Simulation summary

r2SCAN+rVV10 run on Be(0001) on top of tetragonal zirconia-type ZrO₂(101) (remark: this method failed its lab check) finished: work of separation (WoS) = 1.30 J/m², work of adhesion (lesser of the work of separation and twice the metal surface energy) = 1.30 J/m², Young's contact angle = 110 deg
r2SCAN+rVV10 run on tetragonal Pt₂Si(112)/hexagonal LaZn₅(101̄0) finished: work of interfacial separation = 3.70 J/m², shortest interatomic distance across the interface = 2.59 Å, contact potential difference Φ(Pt₂Si) − Φ(LaZn₅) = 1.21 eV
r2SCAN+rVV10 run on orthorhombic NiSi(001)/tetragonal Mo₅Si₃(100) finished: work of interfacial separation = 4.19 J/m², shortest interatomic distance across the interface = 2.42 Å, contact potential difference Φ(NiSi) − Φ(Mo₅Si₃) = 0.44 eV
r2SCAN+rVV10 run on B2 PrCd(100)/tetragonal AgAlSe₂(101) (remark: this method failed a lab check: work of separation) finished: work of interfacial separation = 2.01 J/m²